Compound; System; Theory; Remark; Result
α-cristobalite SiO2(101) with 4.9 Q3 silanols (single Si-OH) per nm²; "reaction O-H* + Cu(dmap)2 → O-Cu(dmap)* + Hdmap (first ligand exchange; dmap = 1-dimethylamino-2-propoxo), surface supercell of 1.63 nm²"; ωB97M-V//r2SCAN+rVV10; r2SCAN+rVV10 missed its lab check on barriers; "activation barrier relative to the adsorbed state 0.08 eV; ΔE‡ measured from the infinitely separated reactants -1.83 eV; Ea,rev (from adsorbed products) 0.10 eV; overall reaction barrier, maximum energy rise from any state to a subsequent state, including product desorption 1.55 eV"
otherwise clean Si(001)-2×1; reaction I* + H* → HI(g) (recombinative desorption) at the two atoms of one dimer (Si-I and Si-H), 2.36 nm² cell; rev-vdW-DF2//r2SCAN+rVV10; "r2SCAN+rVV10 missed its lab check on barriers; no saddle was found"; activation energy Ea 2.77 eV